Formula & Symmetry & Method & ΔE with respect to the β-tin structure [meV per atom] \\
\hline
Sn & Fm$\bar{3}$m, #225 & GFN1-xTB (tight binding) & -576.1 \\